{"formula": "YAl3N4", "sg": "Cm, #8", "case": "point defect Re_Y, alloy with ordered site occupancies", "xc": "DD-RSH-CAM", "distance between Re and its nearest neighbor N in the +4 charge state [Å]": 1.79, "Re dopant offset from the lattice site at q = +4 [Å]": 0.03, "distance between Re and its nearest neighbor N in the +3 charge state [Å]": 1.83, "Re dopant offset from the lattice site at q = +3 [Å]": 0.03, "distance between Re and its nearest neighbor N in the +2 charge state [Å]": 1.90, "Re dopant offset from the lattice site at q = +2 [Å]": 0.10}